r²SCAN run on monoclinic MgZn2O3 (Cm, #8), +3.6% biaxial strain in the (100) plane, other dimensions held finished: mean electron mass = 0.24 electron masses